amorphous indium gallium zinc oxide with an atomic ratio of In:Ga:Zn = 4:2:3, O atom (of those within 4 Å) whose 1s level changes most at an O vacancy (charge 0) by r2SCAN with half a core hole (remark: such values missed their lab check; a learned potential made the glass; some sites may ionize in a larger cell; some sites include a lasting rearrangement of the glass) → photon energy at which the O K-edge absorption cross-section rises to 0.25 Mb (mean of 23 sites, 1 eV broadening, calibrated on the experimental ZnO peak) 531.24 eV, lowest O K-edge XAS onset energy among 23 sites (at a cross section of 0.25 Mb, broadened by 1 eV, aligned to the experimental ZnO peak) 530.46 eV, maximum O K-edge absorption onset over 23 sites (cross-section threshold 0.25 Mb, 1 eV broadening, calibrated to the measured ZnO peak) 532.10 eV, standard deviation (1σ) of the O K-edge absorption onset over 23 sites 0.45 eV, mean O K-edge absorption onset over the 3 sites bonded to 2 In, 1 Ga and 1 Zn (cross-section threshold 0.25 Mb, 1 eV broadening, calibrated to the measured ZnO peak) 531.63 eV, average O K-edge XAS onset for the 4 atoms with 3 In and 1 Zn nearest neighbors (σ_abs = 0.25 Mb, 1 eV broadening, calibrated against the measured peak of ZnO) 531.06 eV
2H-WS2 (P63/mmc) with V on 3.12% of the W sites (5.7×10²⁰ cm⁻³), bulk layered crystal, periodic array of neutral dopants, at the undoped r2SCAN+rVV10 lattice, no spin-orbit coupling by TASK on r2SCAN+rVV10 geometries (remark: the same calculation in HSE06 missed its lab check) → calculated ΔEg on doping (host-like band edges) -0.054 eV
amorphous In-Ga mixed oxide with a molar In-to-Ga ratio of 1:5, O atom (bonded to 3 Ga at 1.85 to 2.06 Å), sample 6, generated by quenching, no defect introduced by HSE06 on r2SCAN geometries (remark: such values missed their lab check; a learned potential made the glass) → ¹⁷O quadrupolar coupling constant C_Q 5.23 MHz
gaseous AsO(OH), name: hydroxooxoarsenic by binary-encounter-Bethe (BEB) theory on G0W0 levels//ωB97X-D3(BJ) (remark: not checked against measurements) → electron energy E_max at peak ionization cross section 84 eV
a free-standing (010) film of 6 cation layers cut from polar orthorhombic (Pca21) ZrO2, polar axis c, 2×1 cell, bare, doped with 1 Ti for Zr per 54 Å² cell, dopants in the outermost cation layer by LDA on r2SCAN+rVV10 geometries (remark: not checked against measurements) → dopant formation energy with rutile TiO₂ as source and monoclinic ZrO₂ as sink -0.470 eV per Ti, change in vacuum-level offset upon doping (face nearer the dopants minus far face) -0.13 eV
MgO, Na–vacancy complex (Na(Mg)–V(Mg)), charge 0, spin 3/2, about Cs symmetry, nucleus: O with 6 Mg at 2.07 to 2.14 Å, 2.8 Å from the atom with the most spin by r2SCAN on HSE06 geometries → nuclear quadrupole coupling constant of ¹⁷O -1.18 MHz, integrated spin magnetization in the atom's Voronoi volume 0.070 electrons
OH/H-terminated Ge(100)-(2×1) (one of each per dimer, all OH on the same side of the dimer row), Si atom (in Cl3Si; bonded to 3 Cl, and to O of the surface) of reacted SiHCl3 (split into Cl3HOSi (with OH from the slab, with no bond to the surface) and H (on Ge)), coverage = 0.78/nm2 by HSE06 ΔSCF on r2SCAN+rVV10 geometries (remark: its lab check passed, but had no case like this; other products may be lower) → Si 2p3/2 binding energy (referenced to the vacuum level of the adsorbate-free surface, calibrated to one measured line) 108.41 eV
uncovered rutile SnO₂(110) slab, band of the antisymmetric Sn-O stretch of O bonded to Mo and three Sn (the higher in wavenumber of 2 such; one mode per cell) at the reacting site after the step MoO2Cl2 → MoO2Cl* + Cl*, simulation cell of 1.3 nm² by rev-vdW-DF2 (remark: such values missed their lab check in r2SCAN+rVV10; the product may have lower forms; less sure, as it couples to atoms that were held) → harmonic frequency 622 cm⁻¹
gaseous Pt(OAc)2, name: bis(acetato)platinum by binary-encounter-Bethe (BEB) theory on Hartree-Fock orbitals with an ωB97M-V threshold (remark: not checked against measurements) → total ionization cross section at an incident electron energy of 10 eV 0.0974 Å²
Ta impurity at the fcc Ir Σ9 (114)[11̄0] symmetric tilt GB, substitutional solute on the Ir site, 0.8 atoms nm⁻² by r2SCAN + Landauer transport (remark: this method missed its lab check on pure metals' clean boundaries; a lower structure may exist; may not be converged) → excess specific resistance relative to the clean boundary 0.036 fΩ m², specific resistance 0.586 fΩ m², mean electron reflection probability 54.5 %, Landauer G/A 0.9298 ×10¹⁵ S/m²
beta-Ga₂O₃, Ga-site W (W(Ga)), charge 0, spin 3/2, on the Ga site with 6 O at a mean 2.00 Å, about Cs symmetry, nucleus: W with 6 O at 2.07 to 2.14 Å, part of the defect and with the most spin by PBEsol on HSE06 geometries → integrated spin magnetization in the atom's Voronoi volume 1.975 electrons
V_O + H near the interface of a-ZrO₂ on a-Al₂O₃, in the amorphous Al₂O₃, 0.1 Å away from interface 1 by HISS (remark: one site in one model; the passivant doesn't stay bonded at the defect; includes a wider rearrangement of the stack; its depth differs with its charge; the same calculation in HSE06 missed its lab check) → +3/+1 CTL referenced to the VBM of amorphous ZrO₂ 3.92 eV
clean (0001) surface of ruthenium, band of the rock of CH3 bonded to N (mixed with the antisymmetric N-C stretch of CH3 bonded to N; the 3rd highest in wavenumber of 3 such; 2 modes per cell) at the reacting site before the step NMe2* → NMe* + CH3* (earlier: NMe2 is adsorbed alone), simulation cell of 1.0 nm² by rev-vdW-DF2 (remark: such values missed their lab check in r2SCAN+rVV10) → mean harmonic wavenumber weighted by IR intensity 1021 cm⁻¹
5-layer stack of InSe in AbbA BccB AbbA CaaC AbbA stacking, registry given bottom first, anions in caps by HSE06 on r2SCAN+rVV10 geometries (remark: not checked against measurements) → VBM with respect to the top-side vacuum level (at 0.09 of the way from Γ to M) -5.877 eV, layer-projected weight of the valence band maximum (VBM) on layer 1 from the bottom 9 %, layer-projected weight of the valence band maximum (VBM) on layer 2 from the bottom 23 %, layer-projected weight of the valence band maximum (VBM) on layer 3 from the bottom 32 %, layer-projected weight of the valence band maximum (VBM) on layer 4 from the bottom 26 %, layer-projected weight of the valence band maximum (VBM) on layer 5 from the bottom 10 %
reaction cyclo[CCCH2CCHCHCHCH]* → CH2CCHCHCHCHCC* on Al/Cu-terminated θ-CuAl2(101) by r2SCAN+rVV10//rev-vdW-DF2 (remark: the same calculation in rev-vdW-DF2 missed its lab check) → energy barrier for the surface reaction from the adsorbed initial state 1.19 eV
adsorbed RuO₄ on bare Ti(0001), not dissociated, surface concentration 0.84E14 cm-2 by rev-vdW-DF2 (remark: the program warned about an electronic state; partly dissociated, with a bond stretched by over 18%; at best metastable, as a reacted form is lower in r2SCAN+rVV10) → shortest O_ads–Ti_surf bond distance 1.98 Å
wurtzite AlN (space group P63mc), S on N's site next to S on N's site, charge -1, spin 1/2, about Cs symmetry, nucleus: S with 4 Al at 2.21 to 2.25 Å, part of the defect, 2.25 Å from the atom with the most spin by DD-PBE0 on HSE06 geometries (remark: the isotropic part lacks core polarization) → isotropic hyperfine parameter a for ³³S 0.33 MHz, ³³S axial hyperfine coupling constant b (where A∥ = a + 2b) 0.03 MHz
monoclinic ZrO₂ (space group P2₁/c, #14), C–Y complex (C(O)–Y(Zr)), charge state -1, at the O site coordinated by 4 Zr at 2.15–2.27 Å by DFT (r2SCAN) (remark: such values missed their lab check) → initial-state O 1s core-level shift ΔEB with respect to the perfect crystal for the atom at 2.3 Å from the defect centre -0.41 eV, initial-state O 1s core-level shift ΔEB with respect to the perfect crystal for the atom at 2.4 Å from the defect centre -0.24 eV, initial-state O 1s ΔBE referenced to the defect-free host (1 atom, distance to defect center 2.7 Å, algebraic minimum over 2 nonequivalent sites at that distance) -0.46 eV, initial-state O 1s core-level binding energy shift relative to the pristine crystal for an atom 2.7 Å from the defect center (higher value of 2 inequivalent site types at that distance) 1.18 eV, initial-state O 1s core-level shift ΔEB with respect to the perfect crystal for the atom at 2.9 Å from the defect centre -0.41 eV, initial-state O 1s ΔBE referenced to the defect-free host (1 atom, distance to defect center 3.1 Å, algebraic minimum over 2 nonequivalent sites at that distance) -0.59 eV
Ga3AlP4 (space group P-43m), Cu on Ga's site, an ordered alloy by DFT (r2SCAN) (remark: this charge state isn't settled) → d_min(Cu–P), q = 0 2.27 Å, displacement of Cu from the lattice site in charge state 0 0.08 Å
amorphous InGaZnO₄ slab bearing 6.9 OH per square nanometer of surface, band of the Ga-O stretch of O bonded to Ga and Si (mixed with the Si-O stretch of O bonded to Ga and Si; symmetric Si-C stretch of CH3 bonded to Si; one mode per cell) at the reacting site after the step O-H* + SiMe3(NMe2) → O-SiMe3* + HNMe2, simulation cell of 1.2 nm² by r2SCAN+rVV10 (remark: one small patch, and a learned potential made the glass; the product may have lower forms) → ⟨d⟩ of the stretching bonds 1.778 Å, Cartesian interatomic force constant along the bond 19.3 eV/Å², portion of the band attributable to the stated motion 47 %
rhombohedral Pb₂ZrTiO₆ (space group R3m, #160), Mn interstitial defect (Mnᵢ), Δμi = 0 for all elements, relative to the elemental phases by rev-vdW-DF2 with HSE06 band edges (remark: a lower state may be missing; not checked against measurements) → energy of defect formation with the Fermi level at the gap centre -0.06 eV, favored charge state for the Fermi level at the gap center 3 e
bare θ-TaN(0001), ending in Ta, surface Ta atom (bonded to 3 N, and to 2 O of the adsorbate; level with the adsorbate-free surface's top heavy atom) beside reacted hexafluoroacetylacetone (enol) (split into C5HF6O2 (on Ta) and H (on Ta)), coverage = 1.12/nm2 by PBEsol ΔSCF on r2SCAN+rVV10 geometries (remark: its lab check passed, but had no case like this; the surface is metastable, as it has a lower form; its calibration, in a metal, may not carry over; other products may be lower) → binding energy of the Ta 4f7/2 photoemission line (zero at the Fermi level, calibrated using one measured line) 23.26 eV
amorphous In-Ga mixed oxide with a molar In-to-Ga ratio of 3:1, In atom (bonded to 5 O; to 6 O without the defect; 2.55 Å from the defect) at an O vacancy holding one H (charge +1; as H on metal; the missing O was bonded to 2 In and 2 Ga; nearest metals Ga at 1.9 Å, In at 2.3 Å, Ga at 2.4 Å, In at 2.5 Å and Ga at 3.4 Å) by LAK on r2SCAN geometries (remark: such values missed their lab check, which had only other elements; a learned potential made the glass; the structure isn't a minimum in HSE06; includes a lasting rearrangement of the glass) → ¹¹⁵In nuclear quadrupole coupling constant (C_Q) -240 MHz
clean (111) surface of copper, Si atom (bonded to 3 F, and to Cu of the surface) of intact adsorbed SiF3, coverage = 1.14/nm2 by RPBE ΔSCF on r2SCAN+rVV10 geometries (remark: not checked against measurements) → Si 2p3/2 BE shift from Si with 4 bonded H neighbors in SiH₄ vapor (WF of the adsorbate-free surface added) -0.83 eV
orthorhombic HfO₂ (space group Pca2₁, #29), N–N complex (N(O)–N(O)), charge +3, spin 1/2, on the O site with 3 Hf at a mean 2.10 Å and the O site with 4 Hf at a mean 2.18 Å, about C1 symmetry, nucleus: N with 1 N at 1.17 Å and 3 Hf at 2.24 to 2.70 Å, part of the defect and with the most spin by hybrid DFT (HSE06) (remark: the electron may be partly the host's own) → ¹⁴N A-tensor eigenvalue of smallest magnitude -15.0 MHz, principal component of A(¹⁴N) with the second-largest magnitude -16.7 MHz, A(¹⁴N) principal value (largest in magnitude) 60.6 MHz, core polarisation term of the ¹⁴N isotropic HFCC -25.6 MHz
amorphous In-Ga mixed oxide with a molar In-to-Ga ratio of 2:1, Ga atom (bonded to 4 O at 1.82 to 1.92 Å), sample 7, generated by quenching, no defect introduced by DFT (r2SCAN) (remark: such values missed their lab check; a learned potential made the glass) → ⁷¹Ga C_Q 22.5 MHz, EFG asymmetry parameter η 0.59
anatase TiO2 with 2 Gd for Ti and 1 O vacancy in 16 formula units, lowest arrangement found, stress-free, space group P1, the ideal anatase cell's axes a ≤ b by DFT (LDA) (remark: the same calculation in r2SCAN+rVV10 missed its lab check; the anatase cell is probably only metastable; the cell is polar, so this may be a frozen ferroelectric's response) → fraction of the a-axis ionic permittivity due to the soft mode 0.24
the gas-phase ligand exchange AlHF2 + BH3 → AlH2F + BH2F by collision-limit rate theory on PW6B95-D3(BJ)//ωB97X-D3(BJ) (remark: not checked against measurements; no saddle was found, and the real rate may be far lower; the pair may be trapped as a complex) → common logarithm of an upper bound on the second-order rate coefficient in cm³ molecule⁻¹ s⁻¹ at 100 °C in the infinite-pressure limit -13.1, common logarithm of an upper bound on the second-order rate coefficient in cm³ molecule⁻¹ s⁻¹ at 200 °C in the infinite-pressure limit -12.1, common logarithm of an upper bound on the second-order rate coefficient in cm³ molecule⁻¹ s⁻¹ at 300 °C in the infinite-pressure limit -11.5, common logarithm of an upper bound on the second-order rate coefficient in cm³ molecule⁻¹ s⁻¹ at 400 °C in the infinite-pressure limit -11.1
polar orthorhombic (Pca21) HfO₂ with Al on 6.25% of the cation sites and H on 3.12% of the anion sites, zero stress, single Hf₃₀Al₂O₆₂H₂ SQS, single domain, axis 1 ∥ long axis, axis 3 ∥ P (fluorite reference) by hybrid DFT (HSE06) (remark: not checked against measurements) → 33 component of the piezoelectric stress tensor e -1.58 C m⁻², 31 component of the piezoelectric stress tensor e -1.95 C m⁻², 32 component of the piezoelectric stress tensor e -1.42 C m⁻², 15 component of the piezoelectric stress tensor e -0.37 C m⁻², 24 component of the piezoelectric stress tensor e 0.53 C m⁻²
diffusion of the pair of substitutional Si and a vacancy on Ni sites along the Σ5 (310)[001] symmetric tilt grain boundary in CsCl-type NiAl by DFT (r2SCAN) (remark: not checked against measurements; a lower path may exist) → Em along [001] 0.99 eV
bixbyite In₂O₃, In-site Ir (Ir(In)), charge +3, spin 3/2, on the In site with 6 O at a mean 2.18 Å, about S6 symmetry, nucleus: In with 6 O at 2.09 to 2.38 Å, 3.4 Å from the atom with the most spin, mean of 6 alike by hybrid DFT (HSE06) (remark: the isotropic part lacks core polarization) → isotropic hyperfine coupling constant a_iso for ¹¹⁵In -2.89 MHz, anisotropic ¹¹⁵In hyperfine interaction constant b (A∥ = a + 2b) 2.82 MHz
Cl-adsorbed Rh(100) (θ = 13.9 Cl/nm², initially adsorbate-free surface), cell area 1.15 nm² by r2SCAN+rVV10 (remark: a rebuilt layer, which a real surface needn't reach; its electronic state is in doubt; r2SCAN+rVV10's magnetism here may be an artefact) → number of broken back bonds per cell 16